Computed values

Task: estimate the DFT-r2SCAN result for Th2Co2Sn (Cmmm).
Answer: V/N 22.2 Å³/atom

Q: What does DFT-r2SCAN give for ZrNiP (P63/mmc)?
A: The V/N is 14.7 Å³/atom.

Task: estimate the DFT-r2SCAN result for Zr2CoCuSn2 (P3m1).
Answer: V/N 18.6 Å³/atom

Q: What does DFT-r2SCAN give for Rb2SbCl2F3 (Cmc21)?
A: The V/N is 24.8 Å³/atom.